## AlH3 (Pnnm), (010) surface, 11.0 Å film
HSE03 results
electron affinity (EA): 3.11 eV

## 1T-platinum diselenide (P-3m1), two-dimensional structure, thickness of 2 layers
DFT-PBE results
electron affinity (EA): 4.45 eV